Formula	System	Method	Remark	Result
bimolecular gas-phase insertion step SiF₂ + RuCl₄ → Ru(SiClF₂)Cl₃	-	ωB97X-D3(BJ)	a ground state's spin is unsure	entropy of reaction at 298 K and 1 bar -165.1 J/(mol K); ΔZPE of reaction 9.3 kJ/mol
the gas-phase silylation IrCl(CO)3 + Si2Cl6 → Ir(SiCl3)(CO)3 + SiCl4	-	ωB97X-D3(BJ)	-	entropy of reaction at 298 K and 1 bar -8.0 J/(mol K); ΔZPE of reaction -0.3 kJ/mol
gas-phase conversion of GeH$_2$I$_2$ to GeHI$_3$ via protonolysis by HI with release of H$_2$	-	ωB97X-D3(BJ)	-	entropy of reaction at 298 K and 1 bar -32.8 J/(mol K); ΔZPE of reaction -6.6 kJ/mol
gas-phase conversion of RuO(NH$_2$)$_2$F$_2$ to RuO(NH$_2$)$_3$F via protonolysis by NH$_3$ with release of HF	-	ωB97X-D3(BJ)	-	entropy of reaction at 298 K and 1 bar -6.5 J/(mol K); ΔZPE of reaction -1.6 kJ/mol
gas-phase reaction Co(Me-amd)2 + H2O → Co(OH)(Me-amd) + HMe-amd	Me-amd: N,N'-dimethylacetamidinato	PBE0-D3(BJ)	not checked against measurements; a ground state's spin is unsure	reaction entropy at 298 K and 1 bar 47 J/(mol K)
the gas-phase insertion ScCl3 + GeH2 → Sc(GeH2Cl)Cl2	-	ωB97X-D3(BJ)	the bond is only partly broken in the product	entropy of reaction at 298 K and 1 bar -148.8 J/(mol K); ΔZPE of reaction 12.8 kJ/mol
exchange reaction BBr(CH$_2$CH$_3$)$_2$(g) + Zn(C$_2$H$_5$)$_2$(g) → B(CH$_2$CH$_3$)$_3$(g) + Zn(C$_2$H$_5$)Br(g)	-	ωB97X-D3(BJ)	-	entropy of reaction at 298 K and 1 bar -21.4 J/(mol K); ΔZPE of reaction 3.0 kJ/mol
gas-phase reaction RuCp(dmpd) + NH3 → Ru(dmpd)(NH2) + CpH	dmpd: 2,4-dimethylpentadienyl	PBE0-D3(BJ)	not checked against measurements	reaction entropy at 298 K and 1 bar 44 J/(mol K)
gas-phase reaction between NbF$_5$ and GeH$_3$ yielding NbF$_4$ and GeH$_3$F by abstraction	-	ωB97X-D3(BJ)	-	entropy of reaction at 298 K and 1 bar 15.5 J/(mol K); ΔZPE of reaction 5.4 kJ/mol
gas-phase reaction Cu(acac)2 + SiCl$_4$ → Cu(acac)Cl + SiCl$_3$OC(CH$_3$)(CHC(CH$_3$)(O))	acac: acetylacetonate	ωB97X-D3(BJ)	-	entropy of reaction at 298 K and 1 bar 29.5 J/(mol K); ΔZPE of reaction 1.2 kJ/mol
gas-phase abstraction TaH3Cp2 + CH3 → TaH2Cp2 + CH4	-	ωB97X-D3(BJ)	-	entropy of reaction at 298 K and 1 bar -1.4 J/(mol K); ΔZPE of reaction 13.8 kJ/mol
gas-phase protolysis MoH2Cp2 + HBr → MoHCp2Br + H2	-	ωB97X-D3(BJ)	-	entropy of reaction at 298 K and 1 bar -24.3 J/(mol K); ΔZPE of reaction -5.0 kJ/mol
vapor-phase SiHCl insertion into a bond of NbCl$_5$ producing Nb(SiHCl$_2$)Cl$_4$	-	ωB97X-D3(BJ)	an atom bridges the metal and another atom in the product	entropy of reaction at 298 K and 1 bar -160.3 J/(mol K); ΔZPE of reaction 11.3 kJ/mol
gas-phase abstraction NbH3Cp2 + O → NbH2Cp2 + OH	-	ωB97X-D3(BJ)	-	entropy of reaction at 298 K and 1 bar 31.7 J/(mol K); ΔZPE of reaction -3.9 kJ/mol
CuH(acac)(CH$_3$) formation from Cu(acac) and CH$_4$ via gas-phase oxidative addition	acac: acetylacetonate	ωB97X-D3(BJ)	a species has a lower, rearranged form; a species is a high-lying triplet, not what would really form	entropy of reaction at 298 K and 1 bar -93.0 J/(mol K); ΔZPE of reaction -14.2 kJ/mol
gas-phase conversion of TaCl$_5$ to Ta(CH$_3$CH$_2$O)Cl$_4$ via protonolysis by CH$_3$CH$_2$OH with release of HCl	-	ωB97X-D3(BJ)	-	entropy of reaction at 298 K and 1 bar -6.6 J/(mol K); ΔZPE of reaction -10.1 kJ/mol
gas-phase reaction between SiH$_2$Cl$_2$ and GeH$_3$ yielding SiH$_2$Cl and GeH$_3$Cl by abstraction	-	ωB97X-D3(BJ)	-	entropy of reaction at 298 K and 1 bar 9.5 J/(mol K); ΔZPE of reaction 1.3 kJ/mol
gas-phase reaction between VOCl$_3$ and CH$_3$OH yielding the addition product V(CH$_3$O)(OH)Cl$_3$	-	ωB97X-D3(BJ)	-	entropy of reaction at 298 K and 1 bar -161.5 J/(mol K); ΔZPE of reaction 2.9 kJ/mol
gas-phase abstraction Ru(C2H5)Cp(CO)2 + Br → Ru(CH3CH)Cp(CO)2 + HBr	-	ωB97X-D3(BJ)	-	entropy of reaction at 298 K and 1 bar 37.5 J/(mol K); ΔZPE of reaction -21.7 kJ/mol
gas-phase conversion of BCl$_3$ to BCl$_2$OC(CH$_3$)(O) via protonolysis by CH$_3$C(O)OH with release of HCl	-	ωB97X-D3(BJ)	-	entropy of reaction at 298 K and 1 bar -8.0 J/(mol K); ΔZPE of reaction -10.7 kJ/mol
gas-phase protolysis of Si(CH$_3$)$_2$(N(CH$_3$)$_2$)(OCH$_3$) with CH$_3$OH to Si(CH$_3$)(N(CH$_3$)$_2$)(OCH$_3$)$_2$ + CH$_4$	-	ωB97X-D3(BJ)	-	entropy of reaction at 298 K and 1 bar -27.0 J/(mol K); ΔZPE of reaction -1.2 kJ/mol
gas-phase abstraction Mo((CH3)3CN)2Cl2 + SiH3 → Mo((CH3)3CN)2Cl + SiH3Cl	-	ωB97X-D3(BJ)	-	entropy of reaction at 298 K and 1 bar 16.9 J/(mol K); ΔZPE of reaction 7.8 kJ/mol
the gas-phase oxidative addition Rh(MeCp) + SiHCl3 → RhH(SiCl3)(MeCp)	-	ωB97X-D3(BJ)	an atom bridges the metal and another atom in the product	entropy of reaction at 298 K and 1 bar -188.3 J/(mol K); ΔZPE of reaction 5.4 kJ/mol
gas-phase protolysis SiF(CH$_3$)$_2$(N(CH$_3$)$_2$) + HF → SiF$_2$(CH$_3$)(N(CH$_3$)$_2$) + CH$_4$	-	ωB97X-D3(BJ)	-	entropy of reaction at 298 K and 1 bar 1.2 J/(mol K); ΔZPE of reaction 4.5 kJ/mol